Calculated properties

formula & symmetry & case & method & mean outward relaxation of the nearest neighbours around the defect [Å] & max. displacement of host atoms [Å] \\
\hline
Ca3Ag3PAs2 & P3 & neutral Ca vacancy, 27-atom cell & DFT-PBEsol & -0.038 & 0.126 \\
ordered MoS₀.₅Te₁.₅ & No. 156 & neutral tellurium vacancy defect (site 1 of 3), 24-atom host supercell & rVV10 & -0.113 & 0.142 \\
SbVO₄ & No. 119 & neutral oxygen vacancy defect (next to 1 Sb and 2 V), 24-atom host supercell & DFT-PBEsol & 0.025 & 0.432 \\
zinc-blende TiC & No. 216 & neutral carbon vacancy defect, 32-atom host supercell & DFT (LDA) & -0.025 & 0.043 \\